| formula | symmetry | case | theory | remark | result |
|---|---|---|---|---|---|
| bare GaN (10-10) substrate | - | surface Ga atom (bonded to 4 N, and to Al of the adsorbate; 1.1 Å below the adsorbate-free surface's top heavy atom) beside reacted AlEt3 (split into C2H5Al (on Ga and N) and 2 × C2H5 (on Ga)), θ = 1.01 nm⁻² | HSE06 ΔSCF on r2SCAN+rVV10 geometries | its lab check passed, but had no case like this; other products may be lower | EB(Ga 2p3/2) − EB(substrate Ga 2p3/2) 0.21 eV |
| a bilayer of BiTeI (I-Bi-Te from the bottom) on BiTeI (Te-Bi-I from the bottom) in AbC CaB stacking | - | sites lettered from the bottom, anions in capitals | HSE06-D3(BJ) on r2SCAN+rVV10 geometries | not checked against measurements; sensitive to the layer spacing, which this method didn't relax | relative energy with respect to AbC AbC stacking 121.21 meV per unit cell |
| atomic I adsorbed on Ir(111) precovered with 2.5 Me-amd per nm² | - | 1.61 nm² cell, Me-amd: N,N'-dimethylacetamidinate | optB88-vdW//rev-vdW-DF2 | the same calculation in rev-vdW-DF2 missed its lab check on clean surfaces | adsorbate binding energy (negative = attractive) -2.93 eV |
| α-quartz GeO2 | P3121 | B on Ge's site, net spin 1 μB at charge 0 and 0 μB at charge -1 | r2SCAN | - | ΔQ (0/-1) 5.94 amu^½ Å; largest atomic displacement between the 0 and -1 charge states 0.68 Å |
| non-crystalline Ga-Zn oxide of metal composition Ga:Zn = 1:5 | - | O atom (bonded to 4 Zn; 3.93 Å from the defect) at interstitial H (charge +1; as a hydroxyl; nearest metals Zn at 2.4 Å, Ga at 2.5 Å, Zn at 2.6 Å, Ga at 2.6 Å and Zn at 2.8 Å) | LAK on r2SCAN geometries | such values missed their lab check; a learned potential made the glass | ¹⁷O quadrupolar coupling constant C_Q 1.76 MHz |
| face-centered cubic Co | - | substitutional Sb | PBEsol | - | local magnetic moment on the solute atom -0.1 Bohr magnetons; total magnetization change on defect formation -4.2 Bohr magnetons |
| single Cl adatom on a MoTe2 monolayer | - | - | transition-state theory on HSE06//r2SCAN+rVV10 with r2SCAN+rVV10's prefactor | the same calculation in r2SCAN+rVV10 missed its lab check on barriers | k_hop per path along the easiest direction (T = 25 °C) 5.9e+08 s⁻¹; k_hop per path along the easiest direction (T = 100 °C) 3e+09 s⁻¹; k_hop per path along the easiest direction (T = 250 °C) 1.9e+10 s⁻¹; k_hop per path along the easiest direction (T = 400 °C) 5.4e+10 s⁻¹ |
| non-crystalline In-Ga oxide of metal composition In:Ga = 1:5 | - | O atom (neighbours Ga at 1.81 Å (which has 5 O), Ga at 1.84 Å (4 O), Ga at 2.31 Å (6 O)), quenched structure 2, no defects, broadening of 1 eV, energy axis shifted so the ZnO peak matches experiment | r2SCAN with half a core hole | not checked against measurements; a learned potential made the glass | O K-edge XAS cross section at the maximum of the sole peak 1.17 Mb |
| tetragonal (P42/nmc) HfO2 with Ti on 12.5% of the cation sites | - | clamped to the polar phase's (001) plane at -2% biaxial strain, in its own lowest orientation, one quasi-random Hf28Ti4O64 cell | HSE06 on r2SCAN+rVV10 geometries | not checked against measurements; the tetragonal cell is distorted, and is tetragonal only on average | highest occupied level relative to that of the polar Pca2_1 film, aligned at the anions -0.19 eV; E_CBM − E_CBM(polar Pca21 film), aligned at the anions 0.19 eV |
| HfO2/GaN(0001) interface with a nearby oxygen vacancy | - | 4.7 Å into amorphous HfO2 from interface 2 (N face, (000-1), of GaN), site bonded to 3 Hf | TASK | one site in one model; one charge is only metastable; not converged with the cell's size; a lower structure may be missing; the same calculation in HSE06 missed its lab check | thermodynamic charge-state transition energy (+2/0) from the valence band top of GaN 3.30 eV |
| Si | Fd-3m | interstitial palladium atom at a 90° Shockley partial dislocation, Burgers vector 1/6⟨112⟩, line along ⟨110⟩, glide plane (111), core structure: glide set, with the double-period reconstruction, one defect per 15.4 Å of line | r2SCAN | this method missed its lab check | defect–dislocation interaction energy, attraction counted as positive, Fermi energy 0.07 eV above the valence band edge 0.81 eV; defect–dislocation interaction energy, attraction counted as positive, Fermi energy 0.59 eV above the valence band edge 0.81 eV |
| RhF6* dissociation to RhF5* + F* on O/Rh(111) with 9.9 O atoms/nm² | - | slab area 1.01 × 10⁻¹⁴ cm² per cell | RPBE//rev-vdW-DF2 | the layer rearranges into a higher form than its reference, and a lower one may exist; the barrier may be too high, as the path starts above the reactants' lowest state; the search may have missed a lower arrangement of the layer; no saddle was found on the path | peak energy of the proposed reaction pathway with respect to the adsorbed reactant 1.57 eV |